[r2SCAN] BaNb5O8 in P4/m, neutral interstitial niobium (Nb_{i}), 28-atom cell: largest displacement of a host atom = 0.417 angstrom
[PBEsol+DMFT] FeNiSn2Zr2 in P4212: largest local d moment surviving at long times in the paramagnet = 0.580 μB, maximum instantaneous local moment of a d shell = 1.823 μB, effective mass enhancement = 1.399
[TM] Au4Pd3 in Immm: electronic DOS in a window of about ±0.4 eV centered on the Fermi energy = 0.709 states/eV per atom
[PBEsol] Al7CeInPd2 in Cm: mean bond length at the Al site for 7-fold coordination = 2.729 angstrom, mean bond length at the In site for 7-fold coordination = 2.780 angstrom